DFT results

Compound  Space group  Case  Functional  Remark  Result  lab value
BaWF₆  No. 225  under uniaxial strain of +2% in the [001] direction  DFT (PBEsol)  without LO-TO splitting  highest zone-center phonon 618 cm⁻¹  -
GaAs  P42/mnm  +3.6% biaxial strain in the (001) plane, other dimensions held  r2SCAN0  -  computed smallest direct gap 1.586 eV  unstrained GaAs (cubic, F-43m): band gap = 1.35 eV